Calculated properties

Ir on Ir(211) by thermal ALD, Ir(C5H5)(C4H6) pulse, then O3 pulse, then H2 pulse, doses: 10 Pa for 2 s then 100 Pa for 10 s then 100 Pa for 10 s, with 5 s purges by a mean-field microkinetic model on optB88-vdW//rev-vdW-DF2 (worse than guessing on published processes) (remark: this model missed its lab check; every site acts as a step edge in the model; the precursor already loosens a ligand as it lands; the model has no sink for the precursor's carbon, so any that stays limits growth; self-limited growth; the cycles swing, perhaps falsely, and their mean is taken) => net Ir growth per cycle (200 °C) 4.0 atoms/nm²